Formula & Symmetry & System & Theory & Remark & Result \\
\hline
NaYC2O6 & C2 & - & DFT (PBE) & - & heat of formation -2.15 eV per atom \\
rhombohedral Bi$_3$AlO$_6$ & R3 & - & DFT (PBEsol) & without LO-TO splitting & highest phonon wavenumber at q = 0 (without LO–TO splitting) 591 cm-1 \\
monoclinic Hf$_2$Ti$_6$CN$_3$ & C2/m & -4.5% uniaxial strain along [100], other dimensions held & DFT (r2SCAN) & - & mean density of states in a window of roughly ±0.4 eV centred on E$_F$ 0.471 states/eV per atom; E(ε) − E(0) 29.43 meV/atom; uniaxial normal stress (compression negative) -16.20 GPa \\
tetragonal CsNaSe & P4/nmm & - & WC & - & calculated minimum direct energy gap 1.974 eV \\
monoclinic HfZr$_2$TiO$_8$ & Pm & -1.5% biaxial strain in the (010) plane & MACE-MPA-0 (machine-learned potential) & - & cell volume per atom 11.5 Å³/atom \\
hexagonal Hf$_3$Mo$_2$Ga$_3$ & P6$_3$/mcm & - & DFT (PBE) & - & mean density of states in a window of roughly ±0.4 eV centred on E$_F$ 0.501 states/eV per atom \\
orthorhombic Fe$_2$CoNi & Pmmm & - & DFT (PBE) & - & mean density of states in a window of roughly ±0.2 eV centred on E$_F$ 1.042 states/eV per atom; mean Fermi speed 2.920 10⁵ m/s; DOS spin polarization near E$_F$ -41.18 %; largest single-site spin moment (m$_{max}$) 2.529 μB \\
monoclinic CrPtS$_4$ & P2/m & - & DFT (r2SCAN) & doubtful: it includes the strain energy of another functional's geometry & heat of formation -0.56 eV per atom \\
trigonal Cd$_5$ZnS$_3$Se$_3$ & P3m1 & +1% biaxial strain in the (0001) plane & DFT-LDA & - & calculated minimum direct energy gap 0.574 eV \\
tetragonal aluminum antimonide & P4/mmm & - & DFT-LDA & - & mean density of states in a window of roughly ±0.2 eV centred on E$_F$ 0.535 states/eV per atom; mean Fermi speed 12.67 10⁵ m/s \\
rhombohedral CoPdSi$_4$ & R$\bar{3}$m & -2% uniaxial strain along [0001] & AM05 & doubtful: the average over energy may be far from the value at the Fermi level itself, and can even change the other way & mean density of states in a window of roughly ±0.4 eV centred on E$_F$ 0.223 states/eV per atom \\
Ca2CuO3 & Immm & +3.6% shear strain between [001] and [100] & SevenNet-l3i5 (machine-learned potential) & - & E(ε) − E(0) 2.126 meV/atom; shear component of the stress tensor 1.479 GPa \\